Computed values

We ran r2SCAN meta-GGA on rock-salt CoO (Fm-3m) and found that its mass loss as O$_2$ in the first decomposition step is 21.4 %.

We ran r2SCAN+U on Ra$_3$BaCo$_4$O$_{12}$ (Cm) and found that its mass loss as O$_2$ in the first decomposition step is 1.3 %.

When Ba3SrCo4O12 (Pmm2) is calculated with r2SCAN+U, the mass loss as O$_2$ in the first decomposition step is 1.7 %.

When TlRa2PaO6 (C2/m) is calculated with r2SCAN meta-GGA, the mass loss as O$_2$ in the first decomposition step is 2.4 %.

When α-Cu$_2$As$_2$O$_7$ is calculated with r2SCAN meta-GGA, the mass loss as O$_2$ in the first decomposition step is 2.7 %.

When Cs$_2$Li$_2$PbO$_4$ (P-1) is calculated with r2SCAN meta-GGA, the mass loss as O$_2$ in the first decomposition step is 1.3 %.

When Sr$_5$Au$_2$O$_8$ (I4/mmm) is calculated with r2SCAN meta-GGA, the mass loss as O$_2$ in the first decomposition step is 5.0 %.

We ran r2SCAN meta-GGA on Na$_2$Li$_2$PbO$_4$ (C2/m) and found that its mass loss as O$_2$ in the first decomposition step is 4.8 %.